Simulation summary

With LDA, we obtain for rhombohedral lanthanum thallium sulfide LaTlS2 [R3m, #160] a directionally averaged hole effective mass (harmonic mean) of 0.484 m_e.

With PET-OMAD-S (machine-learned potential), we obtain for tetragonal intermetallic TiRuAl6 [P4/mmm, #123] an atomic volume of 14.8 A^3/atom.

With WC, we obtain for MoCu2Ni [P4/mmm] (on the lattice of MoRu2Ni) a calculated bandgap energy of 0.00 eV.

Calculations on monoclinic ordered GaSb0.5As0.5 [Cm, #8] with PET-OMAD-S (machine-learned potential) yield an enthalpy of formation of -0.11 eV/atom.

Calculations on cubic yttrium nickel boride Y2Ni6B [Fm-3m, #225] with HSEsol yield an atomic volume of 12.6 A^3/atom.

With MACE-MPA-0 (machine-learned potential), we obtain for Al3BN2P2 [P3m1] (remark: without LO-TO splitting) a highest Γ-point phonon frequency of 664 cm^-1.

With LAK, we obtain for tetragonal manganese arsenide Mn2As [P4/nmm, #129] a DOS near E_F (about ±0.2 eV) of 0.547 states/eV per atom, a spin polarization near the Fermi level of -24.21 % and a largest local magnetic moment (spin contribution) of 4.002 μ_B. As measured, it has an ordered moment of 3.5 μB (Cu2Sb (C38) type, for Mn, 298 K, B site, neutron diffraction).

Calculations on Co2FeGa [P4/mmm] with PET-OMat-S (machine-learned potential) (remark: without LO-TO splitting) yield a highest Γ-point phonon frequency of 280 cm^-1.

Calculations on orthorhombic intermetallic TiMo2Al [Ama2, #40] with PET-MAD-S 1.6 (machine-learned potential) yield an atomic volume of 15.4 A^3/atom.

Calculations on BaSr2Pd6Sn3 [C2/m] with PBEsol yield a longitudinal wave velocity of the polycrystalline aggregate of 3.580 km/s, a transverse acoustic velocity v_T in polycrystalline form of 1.892 km/s and a Debye temperature from elastic wave velocities of 218.5 K.

Calculations on tetragonal Rb6Au4BrCl [I4/mmm, #139] with vdW-DF-C09 yield a CBM effective mass of 0.29 m_e.

With optB88-vdW, we obtain for tetragonal cesium sodium niobium selenide Cs2NaNbSe4 [I-42m, #121] an atomic volume of 35.5 A^3/atom.

Calculations on rhombohedral rubidium rhodium sulfide RbRhS2 [R-3m, #166] with r2SCAN (remark: doubtful: two programs disagree under PBEsol) yield an enthalpy of formation of -0.91 eV/atom.

Calculations on tetragonal lithium silver bromide LiAg4Br5 [I4/m, #87] with SevenNet-l3i5 (machine-learned potential) yield a Hill-averaged shear modulus G_H of 7.63 GPa, a Hill-averaged Young's modulus of 21.44 GPa, a c11 of 43.08 GPa, a c12 of 30.32 GPa, a c13 of 35.17 GPa and a c33 of 51.62 GPa.

With PBEsol, we obtain for NaTi2BiO6 [R3] a highest Γ-point phonon frequency of the simulation cell of 799.5 cm^-1.

Calculations on tetragonal nickel bismuth telluride Ni5BiTe2 [I4/mmm, #139] with rVV10 yield a c33 of 64.18 GPa, a c44 of 24.44 GPa and a Poisson's ratio from the Hill-averaged bulk and shear moduli of 0.316.

With HSE06, we obtain for tetragonal ordered Hf1.5Zr0.5Sn [P-4m2, #115] a calculated bandgap energy of 0.00 eV.

Calculations on hexagonal yttrium zinc gallium germanide Y3ZnGa3Ge2 [P-62m, #189] with PBEsol (remark: without LO-TO splitting) yield a highest Γ-point phonon frequency of 211 cm^-1.

With r2SCAN+rVV10, we obtain for rhombohedral intermetallic BaIrNiCu [R3m, #160] an enthalpy of formation of -0.09 eV/atom.

With PBEsol, we obtain for orthorhombic praseodymium iron copper boride Pr2Fe3CuB4 [C222, #21] an atomic volume of 12.2 A^3/atom.

Calculations on monoclinic Ba2N2Cl [C2/c, #15] with PBEsol yield a softest optical mode frequency at q = 0 (negative if unstable) of 66.02 cm^-1.

With PBEsol, we obtain for tetragonal Li2CuPS4 [I-4, #82] a compression modulus of 48 GPa.

Calculations on hexagonal Nb2BP [P63/mmc, #194] with MS-PBEl yield an enthalpy of formation of -0.83 eV/atom.

Calculations on fcc Ir [Fm-3m] (-1.6% biaxial strain in the (111) plane) with r2SCAN+D3(BJ) yield a ρλ perpendicular to the c-axis of 3.702 10⁻¹⁶ Ω m², an out-of-plane (c-axis) ρλ product of 3.524 10⁻¹⁶ Ω m², an E(ε) − E(0) of 20.23 meV atom⁻¹ and an average in-plane normal stress (+ tensile, − compressive) of -14.96 GPa.